Calculated properties

PET-OMat-S (machine-learned potential) run on MgBe2As2 in P-3m1, neutral Be vacancy (V_Be), 45-atom cell, μ_i = μ_i(pure element) finished: defect formation enthalpy ΔH_f = 0.97 eV
HSE03 run on monoclinic HfO2 in P21/c, (001) surface, 7.8 Å film (remark: doubtful: the cells may differ in a second way, such as a distortion that only some of them made, so their differences needn't come from the stated change) finished: computed bandgap energy = 5.47 eV; vs experiment: bulk HfO2 (monoclinic, P21/c): band gap 5.8 eV